formula  symmetry  system  method  result
BeB2C2  #59  -  r²SCAN  mass per unit volume 2.33 g/cc; atomization energy per atom 6.43 eV/atom
MoBe3  #166  -  PBE  mass per unit volume 5.28 g/cc; energy above the convex hull of competing phases 9 meV/atom; atomization energy per atom 4.62 eV/atom; total DOS at the Fermi energy 0.21 per eV per atom
Na2Li5Ca4Bi5  #82  -  r²SCAN  mass per unit volume 4.48 g/cc; energy above the convex hull of competing phases 100 meV/atom; atomization energy per atom 2.63 eV/atom
(AsCl4)(BCl4)  P-42m  -  r2SCAN+D4  total magnetic moment per atom 0.0 μ_B/atom
Fe3O4F  #15  -  r²SCAN  E_form -1.8 eV/atom
Lu2OsIr3B4  C2  -  r²SCAN  E_form -0.7 eV/atom
Na3HfF7  #8  -  HSE06  E_form -3.4 eV/atom
Ni2Be9Si  #160  no spin  r²SCAN  shear modulus μ 154 GPa; Young modulus 346 GPa